Simulation summary

bare W(110), surface W atom (bonded to H and 10 W, and to Si of the adsorbate; 0.1 Å above the adsorbate-free surface's top heavy atom; one of 3 alike) beside reacted SiH2 (split into Si (on W) and 2 × H (on W)), coverage 0.88 per nm²
functional: r2SCAN+rVV10
remark: other products may be lower
d_W-H: 2.05 Å
length of the shortest tungsten–tungsten bond: 2.74 Å
longest W–W bond: 3.20 Å
interatomic distance of the W-Si bond (substrate to adsorbate): 2.70 Å